First-principles data

Task: estimate the GGA-PBEsol result for ScTiN2 (space group P3m1).
Answer: formation energy from the elements -2.0 eV/atom

In the lab, CaB6 (Pm-3m) shows a formation enthalpy of -28.6 kcal/mol (298 K).
Task: estimate the DFT-LDA result for calcium boride (space group Pm-3m).
Answer: formation energy from the elements -0.4 eV/atom

Q: What does PET-OMat-S (machine-learned potential) give for W2NbCN2 (space group Cm) (Cm order with 44% unlike pairs)?
A: The formation energy from the elements is -0.4 eV/atom.

Task: estimate the GGA-PBE result for IrPd3Si4 (space group Pm).
Answer: formation energy from the elements -0.6 eV/atom

Q: What does GGA-PBEsol give for cadmium metastannate (space group Pnma) (remark: doubtful: it includes the strain energy of another functional's geometry)?
A: The formation energy from the elements is -1.5 eV/atom.

Task: estimate the GGA-PBEsol result for Ga5AlN6 (space group P31m).
Answer: formation energy from the elements -0.8 eV/atom

Q: What does GGA-PBEsol give for Li2SbNbO6 (space group R-3)?
A: The formation energy from the elements is -2.2 eV/atom.

Task: estimate the GGA-PBE result for In2GaAsSb2 (space group P3m1).
Answer: formation energy from the elements -0.2 eV/atom